{"compound": "GaNi₃Ti₄", "space_group": "R3̄m, rhombohedral", "method": "r²SCAN", "magnetic moment [μ_B/atom]": 0.00}
{"compound": "MnNa₃Cl₆", "space_group": "P2₁/c, monoclinic", "method": "r2SCAN+U", "magnetic moment [μ_B/atom]": 0.40}
{"compound": "ZnMnB", "space_group": "Cmcm, orthorhombic", "method": "r²SCAN", "magnetic moment [μ_B/atom]": 0.00}
{"compound": "Gd[B(OH)₄](SO₄)·2H₂O", "space_group": "P2₁/m, monoclinic", "method": "r2SCAN+rVV10", "magnetic moment [μ_B/atom]": 0.33}
{"compound": "Fe3Co3Ga2", "space_group": "Pmmm", "method": "r²SCAN", "magnetic moment [μ_B/atom]": 1.51}
{"compound": "Co₂Fe", "space_group": "I4/mmm, tetragonal", "method": "r²SCAN", "magnetic moment [μ_B/atom]": 2.19}
{"compound": "W₅VTa₆", "space_group": "Immm, orthorhombic", "method": "r²SCAN", "magnetic moment [μ_B/atom]": 0.00}
{"compound": "Nb3Cr2Mn7", "space_group": "R-3m", "method": "r²SCAN", "magnetic moment [μ_B/atom]": 0.71}